Calculated properties

[DFT (r2SCAN)] Si2As2H7 in P21/c: ΔHf = 0.02 eV per atom
[r2SCAN+rVV10] tetragonal Li₂O₄Te in #91: ΔHf = -1.73 eV per atom
[hybrid DFT (HSE06)] orthorhombic BaNb₂O₆ in #60: ΔHf = -2.94 eV per atom
[DFT (r2SCAN)] orthorhombic As₂CoNi in #51: ΔHf = -0.23 eV per atom
[r2SCAN+rVV10] monoclinic CuF₇Hf in #4: ΔHf = -3.00 eV per atom
[DFT (r2SCAN)] trigonal Be₂C₂Hf in #164: ΔHf = -0.55 eV per atom
[r2SCAN+rVV10] monoclinic SbTe₅ in #10: ΔHf = 0.01 eV per atom
[r2SCAN+rVV10] orthorhombic AcAgBaTe₃ in #62: ΔHf = -1.56 eV per atom
[DFT (r2SCAN)] cubic La₄N₆O₅Si₄ in #198: ΔHf = -2.23 eV per atom
[DFT (r2SCAN)] Na2CuAs in Cmcm: ΔHf = -0.47 eV per atom
[DFT (r2SCAN)] hexagonal AlCo₃Ta₂ in #194: ΔHf = -0.25 eV per atom
[DFT (r2SCAN)] orthorhombic Cu₃NiTi₃W₂ in #63: ΔHf = -0.19 eV per atom
[DFT (r2SCAN)] orthorhombic FLi₂O₂Sc in #59: ΔHf = -3.19 eV per atom
[r2SCAN+rVV10] triclinic Cs₃S₄Se in #2: ΔHf = -0.92 eV per atom
[DFT (r2SCAN)] tetragonal BiMgO₆Ta in #113: ΔHf = -2.24 eV per atom
[r2SCAN+rVV10] triclinic Fe₂Se₅Sn in #2, no spin: ΔHf = -0.32 eV per atom
[DFT (r2SCAN)] rhombohedral C₂TeZr₃ in #166: ΔHf = -1.01 eV per atom
[DFT (r2SCAN)] hexagonal CsSe₉Zr₈ in #187: ΔHf = -1.52 eV per atom
[DFT (r2SCAN)] orthorhombic GaOs₄Sc₅ in #65: ΔHf = -0.48 eV per atom
[DFT (r2SCAN)] rhombohedral LaNiO₃: ΔHf = -2.49 eV per atom
[HSEsol] orthorhombic BBiO₃ in #19: ΔHf = -1.90 eV per atom
[DFT (r2SCAN)] triclinic GeO₆Pa₂ in #2: ΔHf = -3.23 eV per atom
[r2SCAN+rVV10] orthorhombic Pt₂Rh₂Y₅ in #62: ΔHf = -0.99 eV per atom
[r2SCAN+rVV10] monoclinic CuHgInTe₃ in #8: ΔHf = -0.27 eV per atom
[r2SCAN0] Sr15Be(O2)16 in Cm: ΔHf = -2.00 eV per atom
[hybrid DFT (HSE06)] HgScO2 in P2/m: ΔHf = -2.32 eV per atom
[DFT (r2SCAN)] trigonal HfS₂ in #164: ΔHf = -1.80 eV per atom
[DFT (r2SCAN)] trigonal O₆SrTeV in #149: ΔHf = -2.23 eV per atom
[r2SCANh] rhombohedral BiKO₆PbTe in #148: ΔHf = -1.34 eV per atom
[DFT (PBEsol)] cubic Ra₄Sb₃ in #220: ΔHf = -0.89 eV per atom
[r2SCANh] monoclinic Sb₄Sr₁₁Te₅ in #9: ΔHf = -1.65 eV per atom
[r2SCAN+rVV10] Al5Si4C4N5 in Cmc21: ΔHf = -1.06 eV per atom